| formula | symmetry | case | functional | remark | result |
|---|---|---|---|---|---|
| Sb2S2Se | R-3m | -2.25% biaxial strain in the (0001) plane, other dimensions held | PET-MAD-S 1.6+D3(BJ) (machine-learned potential) | - | frequency of the lowest Γ-point optical mode (negative values denote imaginary frequencies) 59.67 cm⁻¹ |
| SrMgZnGa2 | #119 | - | optB88-vdW | - | frequency of the lowest Γ-point optical mode (negative values denote imaginary frequencies) 90.81 cm⁻¹ |
| rutile GeO2 | #136 | +1.5% [001]/[110] shear strain | vdW-DF-C09 | - | frequency of the lowest Γ-point optical mode (negative values denote imaginary frequencies) 93.43 cm⁻¹ |
| CsNa2BiBr6 | #146 | (0001) in-plane biaxial strain of +2.4%, no out-of-plane cell relaxation | PBEsol | - | frequency of the lowest Γ-point optical mode (negative values denote imaginary frequencies) 28.84 cm⁻¹; average high-frequency dielectric constant 3.362; n_avg (long-wavelength limit, mean over directions) 1.834; Δn (ne − no) -0.017 |
| W3CuAl2 | #10 | - | PET-OMat-S (machine-learned potential) | - | frequency of the lowest Γ-point optical mode (negative values denote imaginary frequencies) -27.16 cm⁻¹ |
| HfTi2SiC4 | #156 | - | r2SCAN+D3(BJ)-ATM | - | frequency of the lowest Γ-point optical mode (negative values denote imaginary frequencies) 75.73 cm⁻¹ |
| Li3LaAs2 | #164 | - | SevenNet-l3i5 (machine-learned potential) | - | frequency of the lowest Γ-point optical mode (negative values denote imaginary frequencies) 92.70 cm⁻¹ |
| InGaAsP | #115 | - | PBEsol | - | frequency of the lowest Γ-point optical mode (negative values denote imaginary frequencies) 48.38 cm⁻¹ |
| NaAlH4 | #63 | using the NaGaH4 cell parameters | r2SCAN | - | frequency of the lowest Γ-point optical mode (negative values denote imaginary frequencies) 49.74 cm⁻¹; average high-frequency dielectric constant 2.692; n_avg (long-wavelength limit, mean over directions) 1.641 |
| B2 MnPd | - | under biaxial strain of -2.4% in the (001) plane | PBEsol | not the ground state | frequency of the lowest Γ-point optical mode (negative values denote imaginary frequencies) 199.3 cm⁻¹ |
| In3AlP3Sb | #25 | (100) in-plane biaxial strain of +3%, no out-of-plane cell relaxation | r2SCAN | - | frequency of the lowest Γ-point optical mode (negative values denote imaginary frequencies) 63.93 cm⁻¹ |
| W2P3 | #187 | - | PBEsol | - | frequency of the lowest Γ-point optical mode (negative values denote imaginary frequencies) 112.0 cm⁻¹; basal-plane resistivity due to electron-phonon scattering at 300 K 25.84 micro-ohm cm; phonon-limited resistivity along the c axis at 300 K 62.36 micro-ohm cm; electron-phonon coupling constant λ 0.296; conduction-electron mean free path at 300 K 7.661 nm |
| LuNbO4 | #63 | - | r2SCAN+D3(BJ) | - | frequency of the lowest Γ-point optical mode (negative values denote imaginary frequencies) 88.47 cm⁻¹; average high-frequency dielectric constant 3.584; n_avg (long-wavelength limit, mean over directions) 1.893 |
| SrLa2Ga3 | #123 | - | PBEsol | - | frequency of the lowest Γ-point optical mode (negative values denote imaginary frequencies) 53.62 cm⁻¹ |
| MgAg2SnSe4 | P-42m | +3% uniaxial strain along [001] | PET-MAD-S 1.6 (machine-learned potential) | - | frequency of the lowest Γ-point optical mode (negative values denote imaginary frequencies) 37.81 cm⁻¹ |
| Sn5GeSi3C | Cm | at 0.5 GPa | r2SCAN | - | frequency of the lowest Γ-point optical mode (negative values denote imaginary frequencies) 54.68 cm⁻¹ |